Computed values

- CaGaGe [P63/mmc]: DFT-PBEsol calculated density 4.70 g cm⁻³, E_hull (compound itself excluded from the hull) -30 meV atom⁻¹, DOS at the Fermi level 0.23 per eV per atom
- monoclinic Y2MoO6: r2SCAN0 (remark: without LO-TO splitting) highest-frequency Γ mode without LO–TO splitting 918 cm^-1